Calculated properties

r²SCAN gives a neutral Al monovacancy (V_Al) in HfAl₄C₄ (space group P3̄m1) (Wyckoff 2d, x = 1/3, y = 2/3, z = 0.55, aluminum-rich growth) an unrelaxed E_form of 6.42 eV.
HSE predicts that the (1 0 0) face of β-tantalum oxide nitride (space group P2₁/c) (outermost layer O, subsurface Ta, from the bulk band edges) has an IP of 7.90 eV.
r2SCAN with HSE06 band edges gives N-site C (C_N) in wurtzite-derived cadmium germanium nitride (Wyck. 4a, frac. coords. 0.11 0.16 0.42) a luminescence band width at room temperature for capture of a hole by the defect with charge -1 of 0.37 eV.
HSE gives the (0 0 1) face of K₂Mn₃S₄ (space group P2/c) (outermost layer a half layer of K, subsurface Mn, from the bulk band edges) an IP of 5.80 eV.